Calculated properties

DFT (PBE) run on BaPbV2Se6 (space group P-6m2) (remark: doubtful: the cell and its end members may not have kept one structure) finished: E_mix (ref. BaVSe3 and PbVSe3, both P63/mmc) = 2.435 meV per atom